First-principles data

Calculations on Ta5GaSn2 (I4/mcm, No. 140) with r2SCAN yield an enthalpy of formation of -0.14 eV per atom. Calculations on Ir3Zn (Imm2) with PBEsol yield an enthalpy of formation of -0.09 eV per atom. With r2SCAN, we obtain for Lu11Y12TaO26(O2)11 (P1, No. 1) an enthalpy of formation of -3.20 eV per atom. With r2SCANh, we obtain for Sr23LuSn4O32 (Cmmm, No. 65) an enthalpy of formation of -2.79 eV per atom. With r2SCAN, we obtain for Ni2PtB (Pnma, No. 62) an enthalpy of formation of -0.27 eV per atom. Calculations on K2CdSiS4 (C2) with r2SCAN+rVV10 yield an enthalpy of formation of -1.15 eV per atom. Calculations on Th3P4-type La3Te4 with r2SCAN yield an enthalpy of formation of -1.86 eV per atom. With r2SCAN, we obtain for CaFe2O4 (Pnma) an enthalpy of formation of -2.14 eV per atom. Measurements on it find a formation enthalpy of -363.37 kcal/mol, or -2.251 eV/atom (298 K).